r2SCAN meta-GGA run on LiIrSn4 (I4/mcm) finished: N(E_F) with SOC = 0.19 per eV per atom
r2SCAN meta-GGA run on TaNbPdPt (P4mm) finished: N(E_F) with SOC = 0.54 per eV per atom
r2SCAN meta-GGA run on Sr2Pt4AuSn3 (P-4m2) finished: N(E_F) with SOC = 0.46 per eV per atom
r2SCAN meta-GGA run on Mg7In4Sn (P-3m1) finished: N(E_F) with SOC = 0.39 per eV per atom